Calculated properties

Within harmonic transition-state theory on RPBE//rev-vdW-DF2, the reaction C5H6* → C5H5* + H* on the Al-terminated Ni2Al3(10-11) surface is found to have a lg(k_fwd/s⁻¹) at 200 °C of 7.1, a lg(k_fwd/s⁻¹) at 300 °C of 8.2, a lg(k_fwd/s⁻¹) at 400 °C of 9.0, a 300 °C reverse rate constant per site at unit coverages, log10(k/s⁻¹) of 5.9 and a base-10 logarithm of the reactive sticking coefficient at 300 °C of -1.2.
Within HSE06-D3(BJ)//r2SCAN+rVV10 with a ωB97M-V cluster correction, the reaction Si-H* + ZnEt2 → Si-ZnEt* + C2H6 (ligand exchange on a hydrogen-ended surface) on 4H-SiC(0001), with one H on each top Si atom (0.98 nm² cell) (remark: not checked against measurements; on the hexagonally stacked one of this polytype's two terraces) is found to have a barrier height ΔE‡ referenced to the adsorbed reactant state of 2.00 eV, a ΔETS (vs. separated reactants) of 1.49 eV, a reverse barrier from the adsorbed products of 2.65 eV and an effective activation barrier E_eff (maximum height of any state above any preceding state, desorption included) of 2.00 eV.
Within LAK on r2SCAN geometries, an O atom (bonded to 2 In and 1 Ga; 3.24 Å from the defect) (the lower in coupling of 2 such) at an O vacancy (charge +2; the missing O was bonded to 1 In and 2 Ga; nearest metals In at 2.4 Å, Ga at 2.9 Å, In at 3.3 Å, Ga at 3.4 Å and Ga at 3.5 Å) in In-Ga-O in the amorphous phase (In:Ga at. ratio 1:1) (remark: such values missed their lab check; a learned potential made the glass; includes a lasting rearrangement of the glass) is found to have a C_Q(¹⁷O) of 5.21 MHz.
Within PBEsol on HSE06 geometries, a Ca_Al-C_O pair in α-Al2O3 (R-3c, No. 167) (charge 0, spin 1/2, about C1 symmetry, nucleus: Ca with 5 O at 2.10 to 2.48 Å and 1 C at 2.31 Å, part of the defect, 2.31 Å from the atom with the most spin) (remark: this charge is never the stable one; the isotropic part lacks core polarization) is found to have an isotropic ⁴³Ca hyperfine coupling a of 1.55 MHz and an anisotropic ⁴³Ca hyperfine constant b (A∥ = a + 2b) of -0.89 MHz.